DFT results

Compound; Space group; Theory; Lowest ω_opt(Γ) (< 0 if imaginary) [1/cm]
Ti6CN5; C2/m, No. 12; PET-OMat-S (machine-learned potential); 182.8